Calculated properties

Within MACE-MPA-0 (machine-learned potential), HfGeO₄ (P4/mmm) is found to have a formation energy of -2.37 eV per atom. Within r2SCAN, MgPbSe₂ (R3̄m) (remark: doubtful: it includes the strain energy of another functional's geometry) is found to have a formation energy of -1.03 eV per atom. InAuPdZr (P4mm) was studied in SCAN (remark: doubtful: it includes the strain energy of another functional's geometry), where its formation energy equals -0.63 eV per atom. Within PBEsol+U, CuNaO (I4/mmm) is found to have a theoretical smallest direct gap of 1.654 eV. Within PET-OMat-S (machine-learned potential), 24R-SiC (uniaxially strained by +1.5% along [112̄0]) is found to have an energy relative to the unstrained cell of 3.268 meV/atom and a uniaxial stress, positive in tension of 6.521 GPa. Within optB88-vdW, IrNb₃ (Pm3̄n) (remark: doubtful: it includes the strain energy of another functional's geometry) is found to have a formation energy of -0.41 eV per atom. Ag3Pd3Sn2 (Pm) was studied in revPBE (remark: doubtful: it includes the strain energy of another functional's geometry), where its formation energy equals -0.17 eV per atom. AlGa₃P₃As (Cm) (biaxially strained by +3% in the (001) plane, cell otherwise fixed) was studied in r2SCAN, where its hole mass (harmonic mean over directions) equals 0.207 m_e. W₄SSe₇ (P3m1) (uniaxially strained by +2.4% along [11̄00]) was studied in GFN1-xTB (tight binding), where its energy relative to the unstrained cell equals 5.667 meV/atom and its uniaxial stress, positive in tension equals 3.957 GPa. Within Stillinger-Weber (force field), CdZn3Te4 (P-43m) is found to have a shear modulus (Hill average) of 21.64 GPa, a Young's modulus (Hill average) of 57.20 GPa, an elastic constant C11 of 76.50 GPa, an elastic constant C12 of 42.07 GPa and an elastic constant C44 of 25.21 GPa. Within PBE, Zn₂HgCdS₄ (P3m1) (P3m1 ordered phase, 30% dissimilar pairs) is found to have a mean electron effective mass of 0.11 electron masses. Within MACE-MPA-0 (machine-learned potential), Al₄WTi (Amm2) is found to have a shear modulus (Hill average) of 59.70 GPa, a Young's modulus (Hill average) of 157.7 GPa, a Poisson's ratio (Hill average) of 0.321, a longitudinal speed of sound in a polycrystal of 6.061 km/s, a transverse speed of sound in a polycrystal of 3.114 km/s and an elastic Debye temperature of 418.5 K.